DFT results

r²SCAN+rVV10 predicts that NaCl-type NdSb(100) on top of cubic antiperovskite Sr$_3$BiN(100) (remark: this method failed a lab check: work of separation) has a separation work of 1.01 J m⁻².
r²SCAN+rVV10 gives TiSi$_2$(010) (Fddd) on top of cubic CuI(110) (remark: this method failed a lab check: work of separation) a separation work of 1.07 J m⁻².
r²SCAN+rVV10 predicts that hexagonal Hf(0001) on top of hexagonal Pt$_2$B(0001) has a separation work of 5.15 J m⁻², a closest atomic contact across the interface of 2.59 Å and a Φ(Hf) − Φ(Pt$_2$B) of -1.00 eV.
r²SCAN+rVV10 predicts that face-centered cubic Rh(111) on top of hexagonal CdS(10$\bar{1}$0) (remark: this method failed a lab check: work of separation) has a separation work of 1.74 J m⁻².
r²SCAN+rVV10 gives hexagonal K$_3$P(10$\bar{1}$0) on top of orthorhombic AlInN$_2$(010) [wurtzite (10-10)] a separation work of 1.09 J m⁻², a closest atomic contact across the interface of 2.54 Å and an interface dipole Δ of -2.78 eV.
r²SCAN+rVV10 predicts that face-centered cubic Rh(111) on top of CsCl-type YbPd(111) has a separation work of 3.40 J m⁻² and a closest atomic contact across the interface of 2.68 Å.
r²SCAN+rVV10 gives rhombohedral La$_4$Ti$_3$O$_{12}$(10$\bar{1}$4) on top of cubic AlAs(100) a separation work of 1.95 J m⁻², a closest atomic contact across the interface of 1.73 Å and an interface dipole Δ of -2.68 eV.
r²SCAN+rVV10 predicts that tetragonal TiAl$_3$(112) on top of monoclinic Sr$_2$Ru$_3$O$_{10}$(100) has a separation work of 3.34 J m⁻², a closest atomic contact across the interface of 1.79 Å and a Φ(TiAl$_3$) − Φ(Sr$_2$Ru$_3$O$_{10}$) of 0.128 eV.